Simulation summary

We ran HSE06 on r²SCAN+rVV10 geometries on antipolar o-ZrO₂ (Pbca) with 12.5% of cation sites occupied by Sc and 6.25% by Mo (fully relaxed, single Zr₂₆Sc₄Mo₂O₆₄ SQS) (remark: not checked against measurements) and found that its calculated band gap (counting any defect levels) is 3.06 eV.